DFT results

According to transition-state theory on rev-vdW-DF2//r²SCAN+rVV10, tris(acetylacetonato)ruthenium adsorbed on bare W(110) surface (simulation cell cross-section 1.48 nm²) (remark: this method missed its lab check on desorption; crowded by its periodic images; the adsorbed molecule has a nearly broken bond) has a Arrhenius activation energy of molecular desorption (250 °C) of 7.16 eV, a log10 of the rate constant of molecular desorption in s⁻¹ (150 °C) of -60.3, a log10 of the rate constant of molecular desorption in s⁻¹ (250 °C) of -43.9, a log10 of the rate constant of molecular desorption in s⁻¹ (350 °C) of -32.9 and a log10 of the rate constant of molecular desorption in s⁻¹ (450 °C) of -24.9.

According to transition-state theory on ωB97M-V//r²SCAN+rVV10, the reaction O-H* + HfCp(OMe)3 → O-Hf(OMe)3* + CpH (HfCp(OMe)3 = (cyclopentadienyl)trimethoxohafnium) at a full inhibitor layer of (dimethylamino)trimethylsilane (bound by SiMe3(NMe2) + H* → SiC3H9* + C2H7N; 2.5 per nm²) on amorphous HfO2 with 6.7 OH per nm² (1.19 nm² cell, gas at 10 Pa) (remark: not checked against measurements; one patch of a glass that a learned potential made; with estimated vibrations) has a log10 of the net rate per site in s⁻¹, ignoring competing reactions (150 °C) of -19.6, a log10 of the net rate per site in s⁻¹, ignoring competing reactions (250 °C) of -17.3 and a log10 of the net rate per site in s⁻¹, ignoring competing reactions (350 °C) of -15.6.

At the r²SCAN+rVV10 level, the reaction [C4H7O]* + Mo(CO)6 → [C4H7O]Mo(CO)5* + CO at a full inhibitor layer of butanal (bound by butanal → C4H7O* + ½ H2; 5.6 per nm²) on bare TiN(100) slab (simulation cell cross-section 1.78 nm²) (remark: not checked against measurements) shows a reaction energy (from the separated reactants to the adsorbed products) of 1.68 eV.

At the transition-state theory on r²SCAN+rVV10 level, bis(1-dimethylamino-2-propoxo)copper adsorbed on amorphous SiO$_2$ film surface with an areal OH density of 4.1/nm² (1.45 nm² supercell, gas pressure 10 Pa) (remark: not checked against measurements; one patch of a glass that a learned potential made; the slab has a lower form) shows a log10 of the equilibrium fractional coverage by the intact molecule, ignoring reactions (250 °C) of 0.0.

According to transition-state theory on optB88-vdW//r²SCAN+rVV10, the reaction Hf(MeCp)2Me(OMe) → C14H19HfO* + H* (by C-H scission; Hf(MeCp)2Me(OMe) = methoxo(methyl)bis(methylcyclopentadienyl)hafnium) on Ru(0001) at full monolayer H* coverage on fcc sites (1.01 nm² supercell, gas pressure 10 Pa) (remark: r2SCAN+rVV10 missed its lab check on sticking probabilities; another reaction may be faster; assumes that the H is carried off; crowded by its periodic images) has a log10 of the net rate per site in s⁻¹, ignoring competing reactions (150 °C) of -9.8, a log10 of the net rate per site in s⁻¹, ignoring competing reactions (250 °C) of -8.3, a log10 of the net rate per site in s⁻¹, ignoring competing reactions (350 °C) of -7.3 and a log10 of the net rate per site in s⁻¹, ignoring competing reactions (450 °C) of -6.5.

At the optB88-vdW//r²SCAN+rVV10 level, H2 adsorbed on a full inhibitor layer of butylphosphonic acid (bound by BuPO3H2 + H* → PC4H10O3* + H2; 5.1 per nm²) on Si(100)-(2×1) with two H per dimer, one on each dimer atom (simulation cell cross-section 1.18 nm²) (remark: r2SCAN+rVV10 missed its lab check on layers' densities and losses) shows a molecular adsorption energy (negative if bound) of -0.08 eV.

At the rev-vdW-DF2//r²SCAN+rVV10 level, the reaction O-H* + SiHCl3 → O-SiCl3* + H2 on amorphous Al2O3 with 7.2 OH per nm² (1.11 nm² cell) (remark: r2SCAN+rVV10 missed its lab check on barriers; a higher saddle may lie on the way; includes a surface proton's move; one patch of a glass that a learned potential made; other bonds change too; the slab has a lower form) shows an activation barrier (from the adsorbed state) of 0.65 eV.

At the optB88-vdW//r²SCAN+rVV10 level, the reaction [C6H6N]* + Hf(NMe2)4 → NMe2* + [C6H6N]Hf(NMe2)3 (Hf(NMe2)4 = tetrakis(dimethylamido)hafnium) at a full inhibitor layer of aniline (bound by aniline → C6H6N* + ½ H2; 3.9 per nm²) on bare Cu(100) (1.01 nm² cell) (remark: not checked against measurements; a surface atom is drawn up, over an unknown barrier) shows a reaction energy (from the separated reactants to the adsorbed products) of 0.59 eV.